DFT results

When the intermetallic La₃ScIn₂ (101̄0) surface [P3̄m1] (19.2 Å thick layer) is calculated with PET-MAD-S 1.6 (machine-learned potential), the surface energy γ is 1.0 J m⁻².

When the AlAsGa₄P₄ (100) surface [Imm2] (7.8 Å thick layer) is calculated with PBE+D3(BJ) (remark: doubtful: it includes the strain energy of another functional's geometry), the surface energy γ is 1.0 J m⁻².

When the (10-11) surface of GeSb2Te4 [R-3m] (7.6 Å film) is calculated with DFT-PBEsol, the surface energy γ is 0.3 J m⁻².

When the (101̄0) face of Ta₂TiC₃ (tantalum titanium carbide) [P3̄m1] (10.9 Å thick layer) is calculated with PET-MAD-S 1.6 (machine-learned potential), the surface energy γ is 4.1 J m⁻².